DFT results

[PBE] 4H-SiC [P63mc]: polycrystalline longitudinal sound velocity = 12.06 km/s, polycrystalline transverse sound velocity = 7.659 km/s, θD from elastic constants = 1145 K; vs experiment: longitudinal speed of sound 13.5 km/s (4H), Debye temperature 1300 K (4H, 300 K); SiC (phase not stated): transverse speed of sound 7700 m/s (ceramic, hot-pressed)